Formula & Space group & Case & Method & Remark & Dipole moment per step-edge period μ_step (positive for a work function decrease) [D] \\
\hline
WSi₂ & - & ledge along [001] on the (110)-oriented surface, C11b type, unreconstructed, single-layer step, derived from a (320) vicinal slab, terrace width 11.3 Å & RPBE on rescaled PBEsol geometries & such dipoles came out smaller than the few measured ones & -0.438 \\
W & Im3̄m & ledge along [1̄11] on the (211)-oriented surface, no reconstruction, monolayer-high, from the (523) vicinal surface with 11.2 Å wide terraces & RPBE on rescaled PBEsol geometries & rough, as it depends on the slab's thickness; such dipoles came out smaller than the few measured ones & -0.036 \\